Calculated properties

Al6PAs5 (C222) | r2SCAN meta-GGA | calculated Eg 1.7 eV
Al2InNAs2 (I-4m2) | HSE06 hybrid DFT | calculated Eg 0.3 eV